Calculated properties

formula  case  theory  remark  +1/0 CTL referenced to the 4H-SiC VBM [eV]
C_Si near the SiO2/4H-SiC polar-face interfaces (model 3)  in 4H-SiC at 0.8 Å from interface 1, the Si-face (0001) side contacting SiO2, (3C, 1O)-coordinated site  TASK  one site in one model; one charge is only metastable; the same calculation in HSE06 missed its lab check  -0.23